First-principles data

HSE06 ΔSCF on r2SCAN geometries gives a Ga atom (with a share of the trapped electrons; neighbours O at 1.87, 1.91, 2.09 and 2.10 Å; nearest metal Zn at 2.50 Å; 1.81 Å from the defect) at an O vacancy (charge 0; the missing O was bonded to 1 Ga and 3 Zn; nearest metals Zn at 1.7 Å, Ga at 1.8 Å, Zn at 2.2 Å, Zn at 3.3 Å and Zn at 3.5 Å) in reduced-density amorphous InGaZnO₄ (ρ = 5.53 g cm⁻³) (remark: not checked against measurements; a learned potential made the glass) a Ga 2p XPS binding energy shift vs. the mean over Ga atoms in the defect-free film of -0.78 eV.

transition-state theory on ωB97M-V//r2SCAN+rVV10 with a CCSD(T) cluster correction predicts that the reaction O-H* + (O)2GaEt* → (O)3Ga* + C2H6 (later ligand exchange; following O-H* + GaEt3 → O-GaEt2* + C2H6 and then O-H* + O-GaEt2* → (O)2GaEt* + C2H6; the grafted Ga is bonded to two O of the surface) on amorphous SiO2 with 4.1 OH per nm² (1.45 nm² cell) (remark: r2SCAN+rVV10 missed its lab check on barriers; may be largely strain; one patch of a glass that a learned potential made) has a log₁₀ of the first-order rate constant for barrier crossing at 100 °C, in s⁻¹ of -13.5, a log₁₀ of the first-order rate constant for barrier crossing at 200 °C, in s⁻¹ of -8.0, a log₁₀ of the first-order rate constant for barrier crossing at 300 °C, in s⁻¹ of -4.5 and a log₁₀ of the first-order rate constant for barrier crossing at 400 °C, in s⁻¹ of -2.0.

HSE06 ΔSCF on r2SCAN+rVV10 geometries predicts that an F atom (bonded to C; one of 3 alike) of intact adsorbed CF3COOH on hydroxylated (-111) face of monoclinic-phase HfO₂ bearing 2.3 terminal and 2.3 bridging OH groups per square nanometer (surface coverage 0.76 nm⁻²) (remark: not checked against measurements; at best metastable, as a reacted form is lower; a bond of the surface opens) has a F 1s BE shift (reference: F attached to C in CF₃COOH vapor) of -1.93 eV.